Computed values

ZrAl2CaO6 (No. 155) was studied in r²SCAN (remark: doubtful: it includes the strain energy of another functional's geometry), where its E_form equals -3.4 eV/atom.

Hg5S4Se (I-4m2) was studied in SCAN (remark: doubtful: it includes the strain energy of another functional's geometry), where its E_form equals -0.2 eV/atom.